Computed values

Task: estimate the PBEsol+SOC + Landauer transport result for the Σ5 (670)/(9-20)[001] asymmetric tilt grain boundary in fcc Ir (remark: the same calculation in r2SCAN missed its lab check).
Answer: RA product 0.670 fΩ m², average electron reflection coefficient, incident from the (670) grain 56.3 %, average electron reflection coefficient, incident from the (9-20) grain 56.5 % and Landauer conductance per unit area 0.8414 ×10¹⁵ S/m²

Task: estimate the PBEsol + Landauer transport result for the Σ9 (110) twist grain boundary in bcc W (remark: the same calculation in r2SCAN missed its lab check).
Answer: RA product 1.75 fΩ m², mean reflection coefficient for electrons 60.8 % and Landauer conductance per unit area 0.3467 ×10¹⁵ S/m²

Q: What does r2SCAN + Landauer transport give for the 61° (1 -1 0 1)/(8 -3 -5 -7) asymmetric GB in hcp Ru (remark: this method missed its lab check; a form of nearly equal energy has another resistance)?
A: The RA product is 0.760 fΩ m², the average electron reflection coefficient, incident from the (1 -1 0 1) grain is 55.0 %, the average electron reflection coefficient, incident from the (8 -3 -5 -7) grain is 55.9 % and the Landauer conductance per unit area is 0.7300 ×10¹⁵ S/m².